{"compound": "Al₄B₂As₃Sb₃", "space_group": "P3m1", "method": "TM", "mean atomic volume [Å³ per atom]": 22.6}
{"compound": "Sn₂Au₂LaBa", "space_group": "P3̄m1", "method": "TPSS", "calculated band gap [eV]": 0.00}